First-principles data

| crystal | space group | system | theory | result |
|---|---|---|---|---|
| ordered CdS0.25Se0.5Te0.25 | R3m | (10-10) biaxial strain, ε = -1% | r²SCAN | lowest optical phonon at the zone centre (negative if imaginary) 23.10 cm⁻¹ |
| Li2ScBS4 | I-4 | - | r²SCAN | lowest optical phonon at the zone centre (negative if imaginary) 114.9 cm⁻¹; mean electronic relative permittivity 4.755; long-wavelength refractive index (mean over directions) 2.181; birefringence (extraordinary less ordinary index) 0.058 |
| BiSbSTeSe | Cm | (100) biaxial strain, ε = -1% | rVV10 | lowest optical phonon at the zone centre (negative if imaginary) 33.41 cm⁻¹ |
| RbSbF6 | R-3 | - | GGA-PBEsol | lowest optical phonon at the zone centre (negative if imaginary) 31.15 cm⁻¹ |
| monoclinic Ba2BiTaO6 | - | - | GGA-PBEsol | lowest optical phonon at the zone centre (negative if imaginary) 61.86 cm⁻¹; mean electronic relative permittivity 5.680; long-wavelength refractive index (mean over directions) 2.383 |
| ordered AlAs0.625Sb0.375 | R3m | - | GGA-PBEsol | lowest optical phonon at the zone centre (negative if imaginary) 30.11 cm⁻¹; mean lattice thermal conductivity at 300 K 24.58 W/(m K); lattice thermal conductivity across the c axis at 300 K 29.37 W/(m K); lattice thermal conductivity along the c axis at 300 K 15.00 W/(m K); mean lattice thermal conductivity at 300 K with a single isotope of each element 24.78 W/(m K) |
| Be2PAt | I-42d | - | r²SCAN | lowest optical phonon at the zone centre (negative if imaginary) 82.37 cm⁻¹; mean electronic relative permittivity 6.915; long-wavelength refractive index (mean over directions) 2.630 |
| BiSAt | P2_1/m | [100] axis strained uniaxially by +4.5% | HSE06+D3(BJ) | lowest optical phonon at the zone centre (negative if imaginary) 39.67 cm⁻¹ |
| FeAsTe | P2_1/c | [010] axis strained uniaxially by -1% | r²SCAN | lowest optical phonon at the zone centre (negative if imaginary) 103.3 cm⁻¹ |
| CoAlSi | P21/m | at 9 GPa | MACE-MPA-0 (machine-learned potential) | lowest optical phonon at the zone centre (negative if imaginary) 177.2 cm⁻¹ |
| NbRuIrCo | Pmmm | at a pressure of 3 GPa | PET-OMat-S (machine-learned potential) | lowest optical phonon at the zone centre (negative if imaginary) 137.2 cm⁻¹ |
| SnTaNbO6 | Cm | (001) biaxial strain, ε = -0.5% | r²SCAN | lowest optical phonon at the zone centre (negative if imaginary) -59.61 cm⁻¹ |
| CdBeSSe | Cm | - | r²SCAN | lowest optical phonon at the zone centre (negative if imaginary) 33.01 cm⁻¹; mean electronic relative permittivity 5.794; long-wavelength refractive index (mean over directions) 2.407 |
| RhNi3Zn4 | P4/mmm | - | HSE | lowest optical phonon at the zone centre (negative if imaginary) 85.05 cm⁻¹ |
| KTlPb2Br6 | R3 | fixed KTlSn2Br6 cell | MACE-MPA-0 (machine-learned potential) | lowest optical phonon at the zone centre (negative if imaginary) 32.00 cm⁻¹ |
| Ti2S | P63/mmc | - | HISS | lowest optical phonon at the zone centre (negative if imaginary) 131.7 cm⁻¹ |
| Ag4Zn2InGa | Cmmm | +0.75% uniaxial strain along [001] | HSE | lowest optical phonon at the zone centre (negative if imaginary) 37.10 cm⁻¹ |
| MgTi2O4 | Fd-3m | -1% uniaxial strain along [001] | r²SCAN | lowest optical phonon at the zone centre (negative if imaginary) 181.0 cm⁻¹ |
| BaPb2O3 | Immm | - | r²SCAN | lowest optical phonon at the zone centre (negative if imaginary) -237.5 cm⁻¹ |
| RbIrSe2 | R-3m | - | r²SCAN | lowest optical phonon at the zone centre (negative if imaginary) 72.01 cm⁻¹ |
| CdHgTe2 | R3m | - | GGA-PBEsol | lowest optical phonon at the zone centre (negative if imaginary) 19.31 cm⁻¹ |
| CoNi2 | I4/mmm | +1% biaxial strain in the (001) plane | r²SCAN | lowest optical phonon at the zone centre (negative if imaginary) 184.6 cm⁻¹ |
| YCuPdIn | F-43m | - | HSE | lowest optical phonon at the zone centre (negative if imaginary) 71.04 cm⁻¹ |
| Na3BiS4 | I-42m | - | r²SCAN | lowest optical phonon at the zone centre (negative if imaginary) 63.24 cm⁻¹ |